Simulation summary

Formula; Symmetry; System; Functional; Remark; C_Q(⁷³Ge) [MHz]; η_Q; Voronoi spin population of the atom [electrons]; N_s↑ − N_s↓ in the atom's PAW sphere [electrons]; p-projected spin magnetization within the atom's PAW sphere [electrons]; Integrated d spin density inside the atomic PAW sphere [electrons]
alpha-quartz GeO2; P3121; Hf on Ge's site next to a vacancy of O, charge +1, spin 1/2, about C1 symmetry, nucleus: Ge with 4 O at 1.73 to 1.75 Å, 3.19 Å from the atom with the most spin; HSE06; this charge is never the stable one; 9.32; 0.81; 0.013; 0.007; 0.008; 0.001